DFT results

formula & space group & system & method & result \\
\hline
Pt$_3$TeS$_2$Se$_3$ & - & 2D sheet & hybrid DFT (HSE06) & computed largest gap near E$_F$ 1.926 eV; computed gap between the highest occupied and lowest unoccupied levels 1.926 eV \\
Pt$_9$ZnSn$_2$ intermetallic & P4/mmm, no. 123 & Sb atom occupying a Sn lattice site, 1 in every 8 substituted & DFT (r2SCAN) & density of states N(E) averaged over approximately E$_F$ ± 0.4 eV 0.497 states/eV per atom \\